AM05 run on In4Al4N2AsP5 in Imm2 (remark: doubtful: it includes the strain energy of another functional's geometry) finished: formation energy = -0.29 eV per atom
r2SCAN+D3(BJ) run on TaW2SnS8 in Cm finished: density of states within about 0.4 eV of the Fermi level = 0.261 states/eV per atom
vdW-DF-cx run on Sc4Zn in I4/mmm finished: density of states within about 0.4 eV of the Fermi level = 1.501 states/eV per atom
AM05 run on La3Pt2Si4 in C2/m, neutral platinum antisite on the silicon site (next to 2 Pt and 1 Si), 27-atom cell, from the pure elements (remark: doubtful: it includes the strain energy of another functional's geometry) finished: formation energy = 0.43 eV
r2SCAN+SOC run on Nb2Rh in I4/mcm, (101)-oriented surface, 8.0 Å film finished: work function = 4.28 eV
r²SCAN run on Fr4ZnP2 in R-3m, neutral vacancy on the francium sublattice (6-fold site), 28-atom cell finished: mean outward shift of the defect site's first shell of neighbours = 0.081 Å, largest shift of a host atom = 0.352 Å
GGA-PBEsol run on LaCoC in P42/mmc, Sr substituting for La, 1 in 8 finished: substitution energy = 1.29 eV
r2SCAN+SOC run on La4Si2Sb in I-42d, Cu substituting for Si, 1 in 8 finished: substitution energy = 1.90 eV